1. O dangling bond with a single Si back-bond near the SiO₂/Si(111) interface, in the amorphous SiO₂, 4.2 Å away from interface 1: HSE06 (remark: one site in one model; the defect moves or rebonds away from this site; its rebonding leaves an atom further out short of a bond; this method missed its lab check) thermodynamic charge-state transition energy (+1/0) from the top of the silicon valence band 0.22 eV
2. Ti₃₆Al₅₄O₁₀ (amorphous), prepared by melt quenching, static atoms: LDA + Kubo-Greenwood on PBEsol geometries (remark: the same calculation in r2SCAN missed its lab check on glasses; a learned potential made the glass) zero-temperature resistivity 193 uOhm cm
3. Ru diffusion along the Σ11 [11̄0] symmetric tilt boundary with a (113) boundary plane in fcc Ir: RPBE (remark: the same calculation in r2SCAN missed its lab check) relative stability of substitutional Ru (energy above the lowest-energy Ru state there) 0.00 eV, ΔE(Ru_Ir–V_Ir) vs. the lowest-energy Ru configuration there 1.35 eV
4. Si(100)-p(2×2) + 13.5 S/nm², adsorbed on the bare buckled-dimer surface, 1.18 nm² slab cell: RPBE//r2SCAN+rVV10 (remark: a rebuilt layer, which a real surface needn't reach; r2SCAN+rVV10 missed its lab check on level shifts) ΔE_vac vs. the unmodified surface (referenced to the potential deep in the slab) 0.32 eV
5. InGaZnO4 in P2/m, interstitial N, Ga and Zn ordered in rows, charge 0, spin 1/2, about Cs symmetry, nucleus: O with 1 Zn at 1.99 Å and 3 In at 2.13 to 2.18 Å, 3.84 Å from the atom with the most spin, mean of 2 alike: PBEsol on HSE06 geometries ¹⁷O Fermi contact term -4.82 MHz, anisotropic ¹⁷O hyperfine coupling constant b (A∥ = a + 2b) -2.09 MHz, nuclear quadrupole coupling constant of ¹⁷O 0.92 MHz, local spin population from Voronoi analysis 0.013 electrons
6. alpha-alumina in R3̄c, complex of N incorporated on the O sublattice and Ge incorporated on the Al sublattice, charge -1, spin 1/2, about C1 symmetry, nucleus: O with 3 Al at 1.82 to 1.95 Å and 1 Ge at 2.21 Å, 2.21 Å from the atom with the most spin: r2SCAN on HSE06 geometries (remark: this charge is never the stable one; in a test radical the isotropic part was over 25% off the all-electron value) ¹⁷O Fermi contact term -57.4 MHz, anisotropic ¹⁷O hyperfine coupling constant b (A∥ = a + 2b) -8.90 MHz
7. a single Cr adatom on Mg(0001): transition-state theory on r2SCAN+rVV10 (remark: this method missed its lab check on barriers; only a scale, as the barrier is under 3 kT) jump rate per path along the easiest diffusion direction at 25 °C 1.4e+12 s⁻¹, jump rate per path along the easiest diffusion direction at 100 °C 1.4e+12 s⁻¹, jump rate per path along the easiest diffusion direction at 250 °C 1.4e+12 s⁻¹, jump rate per path along the easiest diffusion direction at 400 °C 1.5e+12 s⁻¹
8. the aqueous cleavage of the Sc-N bond of ScCl2(H2O)-NHSc(OH)2(H2O) (a cluster model of ScN) by H3PO4, 3 further explicit waters, etchant at 1 mol/L, a path on which the metal first binds the new group: ωB97M-V/SMD//B3LYP-D4 (remark: this method missed its lab check; includes the metal's uptake of water; the metal may hold too few waters; forms with a further bridge, which can be much lower, were left out) electronic energy of the entrance-channel complex relative to the separated-reactant asymptote -211.2 kJ mol⁻¹, electronic energy ΔE of the first TS (formation of the scandium-oxygen bond) with the isolated reactants as zero -180.3 kJ mol⁻¹, electronic energy change from separated reactants to the intermediate in which the metal has gained a ligand other than water and the bond is still intact -249.8 kJ mol⁻¹, ΔE_elec of the product complex vs. separated reactants -295.0 kJ mol⁻¹
9. pristine Rh(111), C atom (in C2H6Al; bonded to 3 H and Al) of the adsorbed product of the step AlMe3 → AlMe2* + Me*, adsorption density 1.01 nm⁻²: RPBE ΔSCF on r2SCAN+rVV10 geometries (remark: not checked against measurements; the product may have lower forms) C 1s CLS (reference: C bonded to 3 H and Al in TMAl gas, WF of the adsorbate-free surface added) -0.95 eV
10. magnesium oxide in Fm3̄m, complex of N incorporated on the O sublattice and Li incorporated on the Mg sublattice, charge +3, Cs symmetry, local vibrational mode: the 2nd highest of 3, an asymmetric O-N-O stretch: r²SCAN (remark: its lab check passed, but had no case like this) Δω_harm (¹⁴N → ¹⁵N at the defect N) -15.3 1/cm, harmonic frequency shift on replacing the defect's ⁷Li with ⁶Li 1.7 1/cm
11. bare Al(111) surface, band of the antisymmetric deformation of CH3 bonded to Si (mixed with the antisymmetric deformation of CH3 bonded to Al; 4 modes per cell) at the reacting site after the step SiMe3* → SiMe2* + Me* (earlier: SiMe3(NMe2) dissociates at its bond to NMe2), 1.1 nm² per periodic cell: r2SCAN+rVV10 (remark: not checked against measurements; the product may have lower forms) IR intensity per cell with the field normal to the surface 2.1 km/mol
12. rhombohedral barium titanate, Nb incorporated on the Ti sublattice: r2SCAN with HSE06 band edges + a polaron self-interaction correction (remark: such peaks were too low in GaN; this method missed its lab check on levels) free-to-bound emission peak (radiative hole capture, initial q = 0) 3.03 eV
13. amorphous Ta2O5 with 4.7 OH per nm², C atom (in C6H15O3Ti; bonded to 3 H and C; one of 4 alike) of the adsorbed product of the step O-Ti(OiPr)3* + H2O → O-Ti(OH)(OiPr)2* + iPrOH (earlier: Ti(OiPr)4 binds at O-H and loses OiPr as iPrOH), coverage 0.79 per nm²: r2SCAN on r2SCAN+rVV10 geometries (remark: one small patch, and a learned potential made the glass; the surface is metastable, as it has a lower form; the product may have lower forms) Bader charge on C in the ground state 0.00 e, C Bader charge (core-hole state, incl. hole charge) -1.11 e, Bader electrons gained by the adsorbate upon core-hole creation (overestimates the charge transfer) 0.08, full span of initial-state C 1s XPS shifts within the set of like atoms (highest − lowest) 0.24 eV
14. amorphous Ga-Zn-O with Ga:Zn = 1:1, Ga atom (with a share of the trapped electrons; neighbours O at 1.85, 1.96 and 2.31 Å; nearest metal Zn at 2.47 Å; 2.63 Å from the defect) at an O vacancy holding one H (charge -1; as H on metal; the missing O was bonded to 2 Ga and 1 Zn; nearest metals Ga at 1.9 Å, Zn at 2.1 Å, Ga at 2.6 Å, Zn at 3.0 Å and Zn at 3.1 Å): r²SCAN (remark: a learned potential made the glass; metals trap two of the electrons) defect-induced increase in the s-electron population of the atom's sphere 0.20
15. gaseous Se(NMe2)2, name: bis(dimethylamido)selenium: binary-encounter-Bethe (BEB) theory on G0W0 levels//ωB97X-D3(BJ) (remark: not checked against measurements) total electron-impact ionization cross section at 70 eV 21.8 Å², total electron-impact ionization cross section at 100 eV 20.9 Å², total electron-impact ionization cross section at 200 eV 16.3 Å², total electron-impact ionization cross section at 500 eV 9.46 Å², total electron-impact ionization cross section at 1000 eV 5.70 Å²
16. gaseous GeClBr, name: bromochlorogermylene: G0W0@ωB97X-D3(BJ)//ωB97X-D3(BJ) (remark: not checked against measurements) electron binding energy of occupied level 7, numbered downward from the highest with degenerate levels taken together 24.1 eV, electron binding energy of occupied level 8, numbered downward from the highest with degenerate levels taken together 25.3 eV